First-principles data

Calculations on the Zn_Al defect in InAlP₂ (No. 115) with DD-RSH-CAM yield a distance from the Zn atom to its nearest neighbour, P (charge 0) of 2.40 Å, a displacement of the Zn atom from the lattice site (charge 0) of 0.02 Å, a distance from the Zn atom to its nearest neighbour, P (charge -1) of 2.41 Å and a displacement of the Zn atom from the lattice site (charge -1) of 0.01 Å. Calculations on the Zn_Ga defect in Ga₃AlP₄ (No. 215) (alloy with ordered site occupancies) with DD-RSH-CAM yield a distance from the Zn atom to its nearest neighbour, P (charge -1) of 2.38 Å and a displacement of the Zn atom from the lattice site (charge -1) of 0.00 Å.